DFT results

| Crystal | Space group | Functional | Theoretical Eg [eV] |
|---|---|---|---|
| Fe2CuAl | I4/mmm, #139 | HSE | 0.00 |
| EuFe4Cm3O12 | Pm | HSE | 2.36 |
| CsNiO2 | C2/m, #12 | HSE | 3.00 |
| Fe5Sn | C2/m | r²SCAN | 0.00 |